Computed values

* KV15F48 (space group P-1): r2SCAN+U volume 12.8 Å³/atom
* Hg2Ta2O7 (space group No. 15): DFT-r2SCAN density 10.12 g/cm³, energy above competing phases 27 meV/atom, cohesive energy 5.46 eV/atom
* Zn2AuScO4 (space group No. 164): DFT-r2SCAN shear modulus 43 GPa, Young's modulus 119 GPa
* V7CH3Se14 (space group No. 143): r2SCAN+rVV10 (remark: the magnetic order is undecided) net moment 0.34 μB/atom
* Re2OsGeAs6(112) surface (space group No. 139): DFT-r2SCAN (remark: on (112), next to Os) energy of H2's fragments side by side in r2SCAN -0.69 eV
* MnFe4Hg (space group P4/nmm), (001) surface: RPBE adsorption energy of O by RPBE 2.29 eV
* Zr5ZnSb2 (space group No. 140): r2SCAN+rVV10 net moment 0.00 μB/atom
* Cd2I2BrCl (space group No. 36): DFT-HSE06 volume 42.0 Å³/atom
* BaSn3 (space group P63/mmc): r2SCAN+rVV10 net moment 0.00 μB/atom
* AgMg15O16 (space group I4/mmm): DFT-r2SCAN energy of formation -2.75 eV/atom
* Hf2Zr2WC5 (space group No. 12): DFT-r2SCAN calculated band gap 0.00 eV
* CsNb16Si4Te8Se8 (space group No. 83): r2SCAN+rVV10 energy of formation -0.89 eV/atom
* ReIrPt (space group No. 62): r2SCAN+rVV10 density 21.81 g/cm³, energy above competing phases 137 meV/atom, cohesive energy 7.32 eV/atom, states at Fermi level 0.89 per eV per atom
* Na2Ni3Ge5 (space group Ibam): r2SCAN+rVV10 net moment 0.00 μB/atom
* Rb2GeBr4 (space group No. 2): DFT-r2SCAN energy of formation -1.38 eV/atom
* Ge3Se2S (space group No. 156): r2SCAN+rVV10 volume 22.1 Å³/atom
* NiPt2B (space group Pnma), (102) surface, slab: large: DFT-r2SCAN adsorption energy of H2O by r2SCAN -1.03 eV, adsorption energy of NH3 by r2SCAN -1.44 eV, adsorption energy of H2O less that of NH3 by r2SCAN 0.41 eV
* NiPt3Sn4(10-13) surface (space group No. 164), non-spin-polarized: DFT-PBEsol surface energy 1.23 J/m2
* YSc3O6 (space group Ia-3): DFT-HSE06 energy of formation -3.70 eV/atom
* Ba2ThPd3 (space group No. 71): DFT-r2SCAN volume 28.7 Å³/atom
* Cs2PtGeO4 (space group P42/n): HSEsol volume 22.5 Å³/atom
* Na2Li2MgB4 (space group No. 164): r2SCAN+rVV10 energy of formation -0.08 eV/atom
* cubic perovskite BaMoO3(211) surface: DFT-r2SCAN surface energy 1.37 J/m2
* LiLu2CuSe4 (space group No. 10): r2SCAN+rVV10 volume 21.9 Å³/atom
* Ni6Ge2Si (space group No. 189): DFT-r2SCAN volume 11.5 Å³/atom
* Cs2Zn3Te2S2 (space group No. 46), P at the S position (P_S): r2SCAN, against HSE06's band edges defect's donor level, below the conduction-band bottom 2.14 eV, dopant acceptor level above the valence-band top 0.91 eV, defect's deepest level, from the nearer band edge 0.91 eV
* Ba8CoFe3S16 (space group No. 6): r2SCAN+rVV10 density 4.31 g/cm³, energy above competing phases 49 meV/atom, cohesive energy 4.70 eV/atom, states at Fermi level 0.19 per eV per atom
* K4BaO(CN2)2(021) surface (space group No. 12): DFT-r2SCAN surface energy 0.32 J/m2
* Rb2CaCdF6 (space group No. 127): DD-r2SCANH with spin-orbit coupling calculated band gap 9.45 eV
* Mn2HfO7 (space group No. 205): DFT-r2SCAN bulk modulus 80 GPa
* TaTe2Cl6 (space group P-1): r2SCAN+rVV10 density 4.24 g/cm³, energy above competing phases -1 meV/atom, cohesive energy 3.55 eV/atom
* Sc7Ta8N16 (space group No. 166): DFT-r2SCAN net moment 0.00 μB/atom